(101)-oriented α-cristobalite SiO2 with surface fluorine at an areal density of 4.9 × 10¹⁴ cm⁻², recoil ejection of F from the surface, outermost F coordinated to 1 Si of the surface, kicked straight out along the normal, lateral cell area 1.63 nm², 0 K | HSE06 on r2SCAN geometries (remark: not checked against measurements) | vertical dissociation energy for removing a neutral fluorine atom at fixed geometry 6.93 eV
H diffusion along the Σ9 (114)[1-10] symmetric tilt grain boundary in bcc Mo | RPBE (remark: the same calculation in r2SCAN missed its lab check) | segregation energy referenced to the solute's lowest-energy site in bulk Mo (negative values favor segregation) -0.84 eV
InGaZnO4 (amorphous), O atom (neighbours Ga at 1.89 Å (which has 4 O), In at 2.12 Å (6 O), Zn at 2.17 Å (4 O), In at 2.19 Å (5 O); 2.78 Å from the defect) at an O vacancy (charge 0; the missing O was bonded to 1 In, 1 Ga and 2 Zn; nearest metals In at 1.7 Å, Zn at 1.9 Å, Zn at 2.1 Å, Ga at 2.6 Å and In at 3.3 Å) | r²SCAN (remark: such values missed their lab check; a learned potential made the glass) | ¹⁷O NMR quadrupolar coupling parameter C_Q -2.86 MHz | electric-field-gradient (EFG) asymmetry η 0.24
the reaction Ru(tmm)(CO)3* → Ru(tmm)(CO)2* + CO* on Ru(0001) precovered with 10.1 O per nm², 1.59 nm² cell, tmm: trimethylenemethane | r2SCAN+rVV10//rev-vdW-DF2 (remark: the same calculation in rev-vdW-DF2 missed its lab check on clean surfaces' barriers) | intrinsic activation energy of the surface step, from the adsorbed reactant 0.21 eV | E_TS − E(gas-phase reactant) -1.83 eV
hexafluoroacetylacetone (enol) adsorbed on bare monoclinic HfO2(-111), coverage 0.76 per nm², reacted: split into C5HO2F6 (on Hf) and H (on O), 1 O-H bond opened | ωB97M-V//r2SCAN+rVV10 (remark: not checked against measurements; other products may be lower) | energy of reactive adsorption from the gas phase, negative for exothermic adsorption -3.09 eV
clean Cu(111), reaction Hf(NMe2)4 → Hf(NMe2)3* + NMe2* (Hf(NMe2)4 = tetrakis(dimethylamido)hafnium) at a full inhibitor layer of 1-octanethiol (bound by OctSH → C8H17S* + ½ H2; 6.1 per nm²), in-plane cell area 1.48 nm², pressure of the gas 10 Pa | transition-state theory on r2SCAN+rVV10 (remark: not checked against measurements; a structure isn't fully relaxed; a surface atom is drawn up, over an unknown barrier; from a constrained structure, not a true saddle; its electronic state is in doubt; the final products' energy is unknown; with estimated vibrations) | log10 of the net rate per site in s⁻¹ at 150 °C, ignoring competing reactions -50.6 | log10 of the net rate per site in s⁻¹ at 250 °C, ignoring competing reactions -42.0 | log10 of the net rate per site in s⁻¹ at 350 °C, ignoring competing reactions -36.1
2×1-reconstructed Si(001) with rebonded SB steps, otherwise H-terminated, reaction GeH4(g) → GeH3* + H* (dissociative adsorption) at two neighbouring rebonded atoms at a step's foot (bare Si and bare Si), lateral cell area of 4.73 nm² | transition-state theory on rev-vdW-DF2//r2SCAN+rVV10 (remark: r2SCAN+rVV10 missed its lab check on barriers) | decadic logarithm of the rate per available site in 1/s, from the gas phase over the barrier, at 1 Torr and 400 °C 4.6 | decadic logarithm of the rate per available site in 1/s, from the gas phase over the barrier, at 1 Torr and 600 °C 4.2 | decadic logarithm of the rate per available site in 1/s, from the gas phase over the barrier, at 1 Torr and 800 °C 4.1 | decadic logarithm of the rate per available site in 1/s, from the gas phase over the barrier, at 1 Torr and 1000 °C 4.0 | common logarithm of the rate constant in s⁻¹ for the adsorbed reactant to cross the barrier at 400 °C 11.5 | common logarithm of the rate constant in s⁻¹ for the adsorbed reactant to cross the barrier at 600 °C 11.6
H-doped bcc W Σ75 (3 -4 0)/(2 -11 10) 52.2° asymmetric GB, lowest-lying configuration found, 2.66 solute atoms nm⁻² | GGA-PBEsol (remark: not checked against measurements) | E_seg relative to the most stable site in bulk W, averaged per solute atom (negative if bound) -1.14 eV